First-principles data

With RPBE, we obtain for Si at the Σ5 (310)[001] symmetric tilt grain boundary in fcc Rh (one solute atom per 0.91 nm²) (remark: the same calculation in r2SCAN missed its lab check) an E_seg at the most favorable segregation site, relative to a substitutional site in bulk Rh (negative if bound) of -0.66 eV.
With r²SCAN, we obtain for Mg segregant at the Ti-terminated Rh(111)/TiN(111) coincidence interface (substituting on the most compressed Rh site, one solute atom per 1.00 nm², matched at 16:13 surface cells, rotated by 13.9°, TiN strained by -0.4% and -0.4%) (remark: not checked against measurements; an idealized interface, with no sites tried inside the TiN) a dopant or impurity segregation energy, bulk Rh substitutional site as zero (negative if trapped) of 0.04 eV.
Calculations on aluminum at the coincidence-lattice interface of rhodium (111) with the oxygen-terminated (0001) face of α-quartz SiO2 (one solute atom per 0.81 nm², matched at 13:4 surface cells, rotated by 13.9°, SiO2 strained by -1.5% and -1.5%) with RPBE (remark: not checked against measurements; an idealized interface, with no sites tried inside the SiO2; a lower, rearranged form isn't counted) yield an E_seg at the most favorable segregation site, relative to a substitutional site in bulk Rh (negative if bound) of -1.56 eV.